Calculated properties

GGA-PBE run on ZrMo2CN2 (P3m1) finished: density of states within about 0.2 eV of the Fermi level = 0.501 states/eV per atom
GGA-PBEsol run on AlRuTi2 (P4/mmm), in the unit cell of Ti2RuCu finished: density of states within about 0.2 eV of the Fermi level = 0.878 states/eV per atom, mean Fermi velocity = 2.371 10⁵ m/s, shear modulus (Hill average) = 70.97 GPa, Young's modulus (Hill average) = 191.0 GPa, elastic constant C11 = 294.1 GPa, elastic constant C12 = 153.1 GPa
WC run on PdTe2 (P-3m1), -1.5% uniaxial strain along [11-20] finished: density of states within about 0.2 eV of the Fermi level = 0.502 states/eV per atom, mean Fermi velocity = 6.813 10⁵ m/s, energy relative to the unstrained cell = 1.165 meV/atom, uniaxial stress, positive in tension = -1.018 GPa
GGA-PBEsol run on Cu3Al (Pm-3n) finished: density of states within about 0.2 eV of the Fermi level = 0.265 states/eV per atom
GGA-PBEsol run on beta-MoB finished: density of states within about 0.2 eV of the Fermi level = 0.440 states/eV per atom, mean Fermi velocity = 5.855 10⁵ m/s, Drude plasma energy (mean over directions) = 6.900 eV, resistivity times mean free path, ρλ (mean over directions) = 6.942 10⁻¹⁶ Ω m²
r2SCAN meta-GGA run on fluorite-type Al2Pt finished: density of states within about 0.2 eV of the Fermi level = 0.373 states/eV per atom, mean Fermi velocity = 10.42 10⁵ m/s, Drude plasma energy (mean over directions) = 8.146 eV, resistivity times mean free path, ρλ (mean over directions) = 8.229 10⁻¹⁶ Ω m²
GGA-PBEsol run on ZrNbCN (P3m1), on the lattice of VNbCN finished: density of states within about 0.2 eV of the Fermi level = 0.205 states/eV per atom, mean Fermi velocity = 5.599 10⁵ m/s, Drude plasma energy (mean over directions) = 4.516 eV, Drude plasma energy (in the basal plane) = 3.969 eV, Drude plasma energy (along c) = 5.449 eV, resistivity times mean free path, ρλ (mean over directions) = 15.81 10⁻¹⁶ Ω m²
DFT-LDA run on NiRuGe2 (P4/mmm) finished: density of states within about 0.2 eV of the Fermi level = 0.510 states/eV per atom, mean Fermi velocity = 4.220 10⁵ m/s